DFT results

Q: What does HSE06 on r²SCAN+rVV10 geometries give for an unsupported (010) nanosheet comprising 2 cationic layers of orthorhombic Pca21-HfO2 (polar axis c, with 2 × (O replaced by 2 F) on each face per 26 Å² cell) (remark: not checked against measurements; the bare film is only metastable; it may have no barrier to the lower form; only metastable)?
A: The reaction energy ΔEr of the pristine film with HF, releasing H2O, per O replaced by 2 F (negative if favourable) is -2.176 eV and the shift in bulk-based ionization potential from the bare-slab value (averaged over both surfaces) is 2.66 eV.